Calculated properties

willemite-II silicon nitride was studied in r2SCAN+rVV10 (remark: doubtful: it includes the strain energy of another functional's geometry), where its total-energy difference E − E_P63/m equals 88.44 meV/atom.
silicon pyrophosphate [No. 14] was studied in revPBE (remark: doubtful: it includes the strain energy of another functional's geometry), where its total-energy difference E − E_P63/m equals 104.2 meV/atom.
γ-germanium nitride was studied in MACE-MPA-0+D3(BJ) (machine-learned potential), where its total-energy difference E − E_P63/m equals 77.39 meV/atom.